- VN2F4 (P-1): vdW-DF2 lowest optical phonon at the zone centre (negative if imaginary) 37.73 cm⁻¹
- rock-salt ZnO (Fm-3m), -0.75% uniaxial strain along [001]: rigid-ion Morse (force field) energy relative to the unstrained cell 0.428 meV/atom, uniaxial stress, positive in tension -2.057 GPa
- TaV2Ru3Co3Pt3 (P-1): r²SCAN density 14.11 g/cm³, mean distance to the nearest neighbour 2.578 Å, lattice constant a 5.215 Å, lattice constant b 5.353 Å, lattice constant c 6.500 Å, mean distance from V to its 12 nearest neighbours 2.647 Å
- Ir3Ru3Ti3Cd2Mg (Imm2): r²SCAN density 11.67 g/cm³, mean distance to the nearest neighbour 2.664 Å, lattice constant a 4.392 Å, lattice constant b 13.19 Å, lattice constant c 6.255 Å, mean distance from Mg to its 8 nearest neighbours 2.649 Å
- In2Ga2N3As (Pmm2): PET-OMat-S (machine-learned potential) volume 16.4 Å³ per atom
- Zn2Ge2P3As (C2): r²SCAN+SOC formation energy -0.27 eV per atom
- GaYTe2 (Amm2): HSE06 electron effective mass 0.12 electron masses
- GaZnTaHf (I-4m2): RPA@r²SCAN formation energy -0.19 eV per atom